crystal; symmetry; case; functional; remark; result
orthorhombic TiSi; Pnma; free-standing 1.36 nm diameter [010] nanowire, 36 atoms per repeat, as Ti18Si18, 300 K, current along the wire; PBEsol on rescaled r2SCAN geometries; "not checked against measurements; functionals differ widely on its moments"; "ballistic conductance (Fermi level shifted by -0.2 eV) 5.83 G₀; ballistic conductance (Fermi level shifted by -0.1 eV) 5.07 G₀; ballistic conductance (Fermi level shifted by +0.1 eV) 3.91 G₀; ballistic conductance (Fermi level shifted by +0.2 eV) 3.88 G₀"
tetragonal Pt2Si; I4/mmm; free-standing 0.46 nm diameter [110] nanowire, 6 atoms per repeat, as Pt4Si2, 300 K, current along the wire; PBEsol on rescaled r2SCAN geometries; "not checked against measurements; partly reconstructed from the ideal cut"; "ballistic conductance 2.03 G₀; ballistic conductance per cross-sectional area 0.953 ×10¹⁵ S/m²; ratio to the bulk's ballistic conductance per area 1.76; ratio to the bulk's conductivity (at the same constant relaxation time) 2.08"
orthorhombic ZrSi2; Cmcm; free-standing 0.42 nm diameter [100] nanowire, 3 atoms per repeat, as ZrSi2, 300 K, current along the wire; RPBE on rescaled r2SCAN geometries; "not checked against measurements; another spin state competes"; "ballistic conductance 1.38 G₀; ballistic conductance per cross-sectional area 0.773 ×10¹⁵ S/m²; ratio to the bulk's ballistic conductance per area 2.26; ratio to the bulk's conductivity (at the same constant relaxation time) 1.70; share of the ballistic conductance in the majority spin channel 63 %"
cubic CoAl; Pm-3m; free-standing 1.74 nm diameter [110] nanowire, 84 atoms per repeat, as Al42Co42, 300 K, current along the wire; r2SCAN on rescaled PBEsol geometries; not checked against measurements; "ballistic conductance (Fermi level shifted by -0.2 eV) 12.7 G₀; ballistic conductance (Fermi level shifted by -0.1 eV) 12.2 G₀; ballistic conductance (Fermi level shifted by +0.1 eV) 10.4 G₀; ballistic conductance (Fermi level shifted by +0.2 eV) 10.1 G₀"